DFT results

r2SCAN+rVV10 run on Pd(100)/ZnTe(100) finished: shortest distance across = 2.48 Å, interface dipole = -0.645 eV
r2SCAN+rVV10 run on Ba2CaWO6(110)/Si(100) finished: shortest distance across = 1.68 Å, interface dipole = -3.09 eV
r2SCAN+rVV10 run on Sc2Si2O7(010)/Si(111), fit 3 finished: shortest distance across = 1.72 Å
r2SCAN+rVV10 run on Nb2AlC(0001)/GaPO4(0001) finished: shortest distance across = 2.16 Å